Simulation summary

clean Ru(10-10) surface after uptake of 1.1 F atoms/nm², 0.92 nm² cell by r2SCAN+rVV10 (remark: from a provisional projection; r2SCAN+rVV10's magnetism here may be an artefact) => mean F-Ru ICOHP (added F bonded to 2 Ru) -2.12 eV, mean F-Ru bond order ICOBI (added F bonded to 2 Ru) 0.25